| formula | space group | case | theory | remark | result |
|---|---|---|---|---|---|
| diamond cubic silicon | - | Mn_i-Ga_Si, minimum-energy configuration at every charge state | DFT-HSE06 | - | lowest eigenvalue of the elastic dipole tensor in charge state 0 (positive for lattice expansion) 4.9 eV; intermediate eigenvalue of the elastic dipole tensor in charge state 0 (positive for lattice expansion) 6.3 eV; largest principal value of the elastic dipole tensor in charge state 0 (positive for lattice expansion) 6.6 eV |
| free pair of neutral lithium and oxygen atoms | - | lowest unrestricted SCF solution located | scalar-relativistic r²SCAN | - | S² expectation value at an internuclear distance of 1.2 Å 0.76; S² expectation value at an internuclear distance of 1.3 Å 0.76 |
| isolated Al atom on defective free-standing ML 1H-WSe2 (one V_Se, upper Se sublayer) | - | adatom binding site reached from the lower side | r²SCAN+rVV10 | this method missed its lab check | out-of-plane position relative to the sheet center plane -3.48 angstrom |
| bixbyite In2O3 | Ia-3 | Ir on In's site, charge 0, on the In site with 6 O at 2.18 Å | DFT-r2SCAN | - | O Bader charge averaged over 6 atoms located 2.1 Å from the center of the defect -1.18 e; In Bader charge averaged over 6 atoms located 3.3 Å from the center of the defect 1.92 e; In Bader charge averaged over 3 atoms located 3.8 Å from the center of the defect 1.93 e |
| gas-phase dissociative ionization e⁻ + GeMe3(NSi2H6) → GeMe3⁺ + NSi2H6 + 2 e⁻ | - | - | B2GP-PLYP-D3(BJ)//ωB97X-D3(BJ) | not checked against measurements | thermodynamic energy threshold E_thr at 0 K 10.56 eV |
| Au2ScAl | Fm-3m | - | RPBE | not checked against measurements; the lattice has imaginary phonons at 295 K in one or more functionals | combined area of the spin-up and spin-down Fermi surfaces 28.9 Å⁻²; average Fermi velocity 7.69 ×10⁵ m/s; g(E_F), electronic density of states per atom at the Fermi level 0.502 states/(eV atom) |
| amorphous phase of In-Ga-Zn-O with 4:1:1 cation stoichiometry | - | In atom (bonded to 6 O at 2.06 to 2.41 Å), undefected host, quenched structure no. 1 | r²SCAN with semicore states | such values missed their lab check, which had only other elements; a learned potential made the glass | C_Q(¹¹⁵In) 337 MHz |
| Au | Fm-3m | interstitial O, in the lowest form on its migration path | RPBE | the same calculation in PBEsol missed its lab check | trace of the relaxation volume tensor 15.9 Å3 |